Simulation summary

HSE predicts that cubic Bi4Ag3La3 (I-43d, cubic) has a volume per atom of 28 Å³/atom.